| crystal | case | method | remark | acceptor level (0/-1) above Ev [eV] | double acceptor level (-1/-2) above Ev [eV] | triple acceptor level (-2/-3) above Ev [eV] | transition level (0/-2) above Ev [eV] |
|---|---|---|---|---|---|---|---|
| amorphous Si3N4 | Cu-on-Si substitution (Cu_Si), ⟨…⟩ over sites | r²SCAN | the same calculation in HSE06 failed its lab check in oxides; a learned potential made the glass | 0.43 | 1.23 | 2.36 | 0.83 |